Simulation summary

formula & symmetry & case & method & result \\
\hline
SrPb5Te6 & #12 & (010) plane strained biaxially by +4.5%, remaining dimensions unchanged & DFT-r2SCAN & average nearest-neighbor distance ⟨dNN⟩ 3.297 Å; minimum distance from Sr to its nearest neighbors 3.406 Å; first-shell Sr bond distance (max.) 3.467 Å \\
TaNbRh2In & #63 & - & PET-OMat-S (machine-learned potential) & modulus of rigidity (Hill average) 37.38 GPa; Young's modulus E in the Hill approximation 103.2 GPa; max. Γ phonon freq. (computed cell) 229.5 cm^-1; mixing energy relative to Ta2Rh2In and Nb2Rh2In in the I4/mmm structure -1.318 meV per atom; νH 0.381; longitudinal sound velocity vl (polycrystalline) 4.116 km/s \\